We ran r²SCAN+rVV10 on SrTb2S4 (Pnma) (remark: 4f moments left out) and found that its magnetic moment is 0.0 μB per atom.

We ran DFT-HSE06 on AlGa2As3 (I-4m2, tetragonal) and found that its magnetic moment is 0.0 μB per atom.

When GaSe (Fd-3m, cubic) is calculated with DFT-HSE06, the magnetic moment is 0.0 μB per atom.

When BiSnSe2 (P4/mmm) is calculated with r²SCAN+rVV10, the magnetic moment is 0.0 μB per atom.

We ran DFT-HSE06 on Ca9Mg2Si2Te7 (I4/mmm) and found that its magnetic moment is 0.0 μB per atom.

We ran r²SCAN+D4 on CoGeTe4 (P-3m1) and found that its magnetic moment is 0.0 μB per atom.

We ran vdW-DF-cx on SbF2 (P-3, trigonal) and found that its magnetic moment is 0.0 μB per atom.

When AuLa5Te4 (I4/m, tetragonal) is calculated with DFT-r2SCAN, the magnetic moment is 0.0 μB per atom.

We ran r²SCAN+rVV10 on LiPbAt3 (P3m1) and found that its magnetic moment is 0.0 μB per atom.

We ran r²SCAN+rVV10 on Cd2ZnAsI3 (Pm) and found that its magnetic moment is 0.0 μB per atom.

When LiRu7N (Amm2) is calculated with DFT-r2SCAN, the magnetic moment is 0.0 μB per atom.

We ran r²SCAN+rVV10 on BiY4Te4 (P-3m1, trigonal) and found that its magnetic moment is 0.0 μB per atom.

We ran DFT-r2SCAN on Fe7Ti6 (I4/mmm, tetragonal) (remark: the magnetic order is undecided) and found that its magnetic moment is 0.3 μB per atom.

When Cs2Ag2Cu2TaVTe8 (P21) is calculated with r²SCAN+rVV10, the magnetic moment is 0.0 μB per atom.

When GeSiTe3 (C2, monoclinic) is calculated with DFT-HSE06, the magnetic moment is 0.0 μB per atom.

We ran DFT-r2SCAN on CuKGeS3 (C2/c, monoclinic) and found that its magnetic moment is 0.0 μB per atom.

When InNaTe2 (I4/mcm, tetragonal) is calculated with r²SCAN+rVV10, the magnetic moment is 0.0 μB per atom.

When ScMg2AgSe4 (Cmmm, orthorhombic) is calculated with r²SCAN+rVV10, the magnetic moment is 0.0 μB per atom.

When Ca10Se3F16 (Pmm2) is calculated with DFT-r2SCAN, the magnetic moment is 0.0 μB per atom.

When Ni4CuO5 (C2/m, monoclinic) is calculated with r²SCAN+U, the magnetic moment is 0.0 μB per atom.

We ran DFT-r2SCAN on alpha-MnSe (Fm-3m, cubic) and found that its magnetic moment is 0.0 μB per atom.

We ran HSE06+D3 on TcP (F-43m) and found that its magnetic moment is 0.0 μB per atom.

When Ca2AlTaN4 (I-4) is calculated with DFT-HSE06, the magnetic moment is 0.0 μB per atom.

When CdAs2 (P43212, tetragonal) is calculated with r²SCAN+rVV10, the magnetic moment is 0.0 μB per atom.